Calculated properties

Q: What does SG4 give for Al2AsSb [R3m]?
A: The harmonic average of the effective mass of holes over crystal directions is 0.191 m_e.

Q: What does vdW-DF2 give for Zn4MgSe5 [I-4m2] (-4.5% (001) biaxial strain)?
A: The calculated smallest direct gap is 0.892 eV.